Q: What does DFT-HSE06 give for Ti3NbCoAl5 (space group #99) (-3% [001] uniaxial strain)?
A: The calculated band gap is 0.00 eV.